DFT results

The reaction Ru(tmm)(CO)3 → Ru(tmm)(CO)2* + CO* (Ru(tmm)(CO)3 = tricarbonyl(trimethylenemethane)ruthenium) at a full inhibitor layer of 1-octanethiol (bound by OctSH → C8H17S* + ½ H2; 5.7 per nm²), less one molecule per cell, on Ru (0001), bare (1.57 nm² surface unit cell) was studied in r2SCAN+rVV10 (remark: not checked against measurements; the inhibitors move aside, over an unknown barrier; the reference layer relaxed to a lower form; the top may be a constrained point on the way into the layer), where its transition-state energy (relative to the separated reactants) equals 0.73 eV and its shift of the transition-state energy by the inhibitor (inhibited less uninhibited surface, each at its best site) equals 4.67 eV.

The reaction Hf(MeCp)2Me2 → C14H19Hf* + H* (by C-H scission; Hf(MeCp)2Me2 = dimethylbis(methylcyclopentadienyl)hafnium) at a full inhibitor layer of bis(dimethylamino)dimethylsilane (bound by SiMe2(NMe2)2 → SiC4H12N* + C2H6N*; 1.3 per nm²), less one molecule per cell, on W (110), bare (1.48 nm² surface unit cell) was studied in optB88-vdW//r2SCAN+rVV10 (remark: not checked against measurements; a higher saddle may lie on the way), where its transition-state energy (relative to the separated reactants) equals -1.08 eV, its activation barrier (from the adsorbed state) equals 0.27 eV and its shift of the transition-state energy by the inhibitor (inhibited less uninhibited surface, each at its best site) equals 0.58 eV.

The reaction AlEt3 → C6H14Al* + H* (by C-H scission; AlEt3 = triethylaluminium) at a full inhibitor layer of butanethiol (bound by BuSH → C4H9S* + ½ H2; 6.1 per nm²) on Cu (111), bare (1.48 nm² surface unit cell) was studied in optB88-vdW//r2SCAN+rVV10 (remark: not checked against measurements; a surface atom is drawn up, over an unknown barrier; from a constrained structure, not a true saddle), where its transition-state energy (relative to the separated reactants) equals 2.28 eV, its activation barrier (from the adsorbed state) equals 2.97 eV and its shift of the transition-state energy by the inhibitor (inhibited less uninhibited surface, each at its best site) equals 2.45 eV.

The reaction O-[C3H9Si]* + MoO2Cl2 → O-MoOCl2(O[C3H9Si])* at a full inhibitor layer of (dimethylamino)trimethylsilane (bound by SiMe3(NMe2) + H* → SiC3H9* + C2H7N; 3.1 per nm²), less one molecule per cell, on hydroxylated (-111) surface of monoclinic HfO2 with terminal and bridging OH coverages of 2.3 and 2.3 nm⁻², respectively (1.31 nm² surface unit cell) was studied in optB88-vdW//r2SCAN+rVV10 (remark: not checked against measurements; a higher saddle may lie on the way; the reference layer relaxed to a lower form), where its transition-state energy (relative to the separated reactants) equals -1.07 eV and its activation barrier (from the adsorbed state) equals 0.74 eV.

Within rev-vdW-DF2//r2SCAN+rVV10, the reaction [C11H19O2]* + Ru(EtCp)2 → EtCp* + [C11H19O2]Ru(EtCp)* (Ru(EtCp)2 = bis(ethylcyclopentadienyl)ruthenium) at a full inhibitor layer of 2,2,6,6-tetramethyl-3,5-heptanedione (enol) (bound by Hthd → C11H19O2* + ½ H2; 1.7 per nm²) on bare (100) face of TiN (1.78 nm² surface unit cell) (remark: not checked against measurements; from a constrained structure, not a true saddle; its electronic state is in doubt) is found to have a transition-state energy (relative to the separated reactants) of 5.89 eV and an activation barrier (from the adsorbed state) of 6.51 eV.

The reaction Ru(tmm)(CO)3 → Ru(tmm)(CO)2* + CO (Ru(tmm)(CO)3 = tricarbonyl(trimethylenemethane)ruthenium) at a full inhibitor layer of phenol (bound by phenol + OH* → C6H5O* + H2O; 4.1 per nm²), less one molecule per cell, on a-SiO2 with a surface OH coverage of 4.1 per nm² (1.45 nm² surface unit cell) was studied in ωB97M-V//r2SCAN+rVV10 (remark: not checked against measurements; from a constrained structure, not a true saddle; one patch of a glass that a learned potential made; the constraint may raise the top; the slab has a lower form), where its transition-state energy (relative to the separated reactants) equals 1.67 eV, its activation barrier (from the adsorbed state) equals 2.38 eV and its shift of the transition-state energy by the inhibitor (inhibited less uninhibited surface, each at its best site) equals 0.83 eV.